DFT results

r2SCAN meta-GGA gives a (0001)-oriented Ga1 Mo2 Zn3 surface (space group P6$_{3}$/mmc) a surface formation energy of 1.72 J m⁻². r2SCAN meta-GGA gives a (100)-oriented Ga2 O6 Rh1 Sc1 surface (space group P2$_{1}$/m) a surface formation energy of 0.69 J m⁻². r2SCAN meta-GGA gives a (310)-oriented Ca1 O4 W1 surface (space group I4$_{1}$/amd) a surface formation energy of 0.53 J m⁻². r2SCAN+rVV10 predicts that a (001)-oriented La2 Sb1 Te3 surface (space group P-4m2) has a surface formation energy of 0.49 J m⁻². r2SCAN+rVV10 predicts that the (101) surface of Cs2AgGaBr4Cl2 (space group I4/mmm) has a surface formation energy of 0.25 J m⁻². r2SCAN meta-GGA predicts that a (021)-oriented O7 Sc2 Ti2 surface (space group C2/m) has a surface formation energy of 1.12 J m⁻². r2SCAN+U gives a (110)-oriented Mg1 Ni1 O2 surface (space group P4/mmm) a surface formation energy of 1.12 J m⁻². r2SCAN+rVV10 gives a (310)-oriented Cu1 O3 Pd2 surface (space group Cccm) a surface formation energy of 1.62 J m⁻². r2SCAN+rVV10 gives a (103)-oriented As2 Cs1 In1 Zn1 surface (space group P4$_{2}$/mmc) a surface formation energy of 0.45 J m⁻². r2SCAN+rVV10 predicts that the (11-20) surface of KAl3SnP4 (space group P3m1) has a surface formation energy of 0.92 J m⁻². r2SCAN meta-GGA gives a (22-1)-oriented Bi1 Cu3 La3 Sb3 surface (space group C2) (remark: may be polar) a surface formation energy of 0.99 J m⁻². r2SCAN meta-GGA gives a (10-13)-oriented Cr1 N2 surface (space group P6$_{3}$/mmc) (no spin) a surface formation energy of 2.68 J m⁻². DFT (PBEsol) predicts that the (10-1) surface of CaHf3S6 (space group C2/m) has a surface formation energy of 0.53 J m⁻². r2SCAN+rVV10 gives the (001) surface of Cs2HgSiTe4 (space group C2/c) a surface formation energy of 0.21 J m⁻². r2SCAN meta-GGA gives a (10-2)-oriented As5 Pd4 Pt16 Se11 surface (space group P1) a surface formation energy of 0.71 J m⁻². r2SCAN+rVV10 predicts that a (001)-oriented As1 Ca2 Li1 S4 Y2 surface (space group C2/m) has a surface formation energy of 0.74 J m⁻². r2SCAN+rVV10 predicts that the (201) surface of Cs3Au7 (space group Cmmm) has a surface formation energy of 0.52 J m⁻². r2SCAN+rVV10 predicts that a (001)-oriented Bi1 K1 Mg2 Se1 surface (space group P2$_{1}$/c) has a surface formation energy of 0.51 J m⁻². r2SCAN meta-GGA predicts that a (101)-oriented Li1 N4 Ti1 V1 Zn1 surface (space group Pc) has a surface formation energy of 1.49 J m⁻². r2SCAN meta-GGA predicts that the (108) surface of Fe8Co7Ni (space group P4/mmm) has a surface formation energy of 2.53 J m⁻². r2SCAN meta-GGA predicts that a (210)-oriented As1 Ge2 O6 surface (space group P4$_{2}$/mnm) (remark: perhaps lowered by a distortion) has a surface formation energy of 0.44 J m⁻². r2SCAN+rVV10 gives a (01-14)-oriented Bi2 Ca3 Sc3 Se4 surface (space group P-3m1) a surface formation energy of 0.58 J m⁻². r2SCAN meta-GGA gives a (100)-oriented Be1 Te3 Zn2 surface (space group Cmc2$_{1}$) a surface formation energy of 0.30 J m⁻². r2SCAN meta-GGA gives a (310)-oriented Na4 O3 Zn1 surface (space group Cc) a surface formation energy of 0.68 J m⁻². r2SCAN meta-GGA gives a (10-11)-oriented B6 Mg1 V2 surface (space group R-3m) a surface formation energy of 2.80 J m⁻². r2SCAN meta-GGA predicts that the (001) surface of Ge3SiO8 (space group Immm) has a surface formation energy of 1.16 J m⁻². r2SCAN meta-GGA predicts that a (331)-oriented In1 Pd2 Sn1 surface (space group Fm-3m) has a surface formation energy of 0.71 J m⁻². r2SCAN meta-GGA predicts that a (101)-oriented B2 Se4 Zn1 surface (space group I-4) (remark: may be polar) has a surface formation energy of 0.48 J m⁻². r2SCAN meta-GGA gives a (311)-oriented Ir1 Nb6 Si1 surface (space group F4$_{1}$32) a surface formation energy of 2.54 J m⁻². DFT (PBEsol) predicts that a (0001)-oriented Cs6 Sn6 Tl6 Zn1 surface (space group R-3) (remark: perhaps lowered by a distortion) has a surface formation energy of 0.14 J m⁻². r2SCAN+rVV10 gives a (01-13)-oriented As2 Sb1 Sn3 surface (space group P-3m1) a surface formation energy of 0.60 J m⁻². r2SCAN+U gives a (01-12)-oriented alpha-FeF$_{3}$ surface (remark: may be polar) a surface formation energy of 1.34 J m⁻².